* wurtzite AlN [P63mc], Si on Al's site, charge -1, Cs symmetry: HSE06 at r²SCAN's lattice average distance between the defect Si atom and 3 neighboring N atoms 1.803 Å